{"compound": "ruthenium metal", "space_group": "No. 194", "system": "interstitial-interstitial C–N complex, 96-site cell, pair separation 4.29 Å, no common host neighbours, C with 6 and N with 6 Ru neighbours", "method": "RPBE on rescaled r2SCAN geometries", "remark": "not checked against measurements; may not be converged with the k-mesh", "binding energy (positive if they attract) [eV]": 0.035}
{"compound": "single Si atom on suspended monolayer h-BN with a tetravacancy formed by removing one N and its three nearest neighbours, its 6 edge atoms substituted by O", "method": "rev-vdW-DF2 on r2SCAN+rVV10 geometries", "remark": "barely checked against measurements", "binding energy (at its deepest site, against the free atom, positive if bound) [eV]": 0.83, "energy relative to an adatom on the pristine sheet (at its deepest site) [eV]": -0.06}
{"compound": "single Ta adatom on free-standing pristine monolayer 1H-WSe2 under 6% biaxial tensile strain", "method": "r2SCAN+rVV10", "remark": "this method missed its lab check", "binding energy (at its deepest site, against the free atom, positive if bound) [eV]": 7.18, "energy relative to the free atom (at the transition state for passing through) [eV]": -2.34, "energy relative to bulk Ta (at its deepest site) [eV]": 1.12, "energy relative to bulk Ta (at the transition state for passing through) [eV]": 5.96}
{"compound": "aluminum", "space_group": "No. 225", "system": "Mn_Al–Ti_Al defect pair, 3.92 Å pair in a 108-site cell, parent sites 3.99 Å apart, 4 host atoms common to both first shells", "method": "RPBE on rescaled r2SCAN geometries", "remark": "the same calculation in r2SCAN missed its lab check on indium's pairs in Cu and Ag; may not be converged with the k-mesh", "binding energy (positive if they attract) [eV]": 0.027}
{"compound": "copper", "space_group": "No. 225", "system": "Mn_Cu–Cl_Cu defect pair, 3.74 Å pair in a 108-site cell, parent sites 3.57 Å apart, 4 host atoms common to both first shells", "method": "RPBE on rescaled r2SCAN geometries", "remark": "the same calculation in r2SCAN missed its lab check on indium's pairs in Cu and Ag", "binding energy (positive if they attract) [eV]": -0.029}
{"compound": "molybdenum", "space_group": "No. 229", "system": "Cu_Mo-H_i pair, 1.68 Å pair in a 108-site cell, 2 host atoms common to both first shells, H–Mo coordination number 3", "method": "RPBE on rescaled r2SCAN geometries", "remark": "not checked against measurements", "binding energy (positive if they attract) [eV]": 0.347}
{"compound": "iridium", "space_group": "No. 225", "system": "Ti_Ir-H_i pair, 3.37 Å pair in a 108-site cell, 3 host atoms common to both first shells, H–Ir coordination number 6", "method": "r2SCAN", "remark": "not checked against measurements", "binding energy (positive if they attract) [eV]": 0.055}
{"compound": "RuAl", "space_group": "Pm-3m", "system": "Ti-H pair (Ti on Al's site and interstitial H), CsCl type structure, 108-site supercell, 1.90 Å apart, sharing 2 host neighbours, H beside 2 Ru and 1 Al", "method": "PBEsol on rescaled r2SCAN geometries", "remark": "not checked against measurements", "binding energy (positive if they attract) [eV]": 0.145}
{"compound": "NiAl", "space_group": "Pm-3m", "system": "H-O pair (interstitial H and O off-centre on a vacant Ni site), CsCl type structure, 108-site supercell, 2.43 Å apart, sharing no host neighbours, H beside 1 Ni, O beside 4 Al and 1 Ni", "method": "PBEsol on rescaled r2SCAN geometries", "remark": "not checked against measurements; the lone H has another site of nearly the same energy; may include binding to the vacancy beside O", "binding energy (positive if they attract) [eV]": 0.358}
{"compound": "single Y atom on freestanding 1H-MoTe2 monolayer with one Te vacancy in the top Te layer", "method": "HSE06+rVV10 on r2SCAN+rVV10 geometries", "remark": "the same calculation in r2SCAN+rVV10 missed its lab check", "binding energy (at its deepest site, against the free atom, positive if bound) [eV]": 6.31, "energy relative to an adatom on the pristine sheet (at its deepest site) [eV]": -4.30}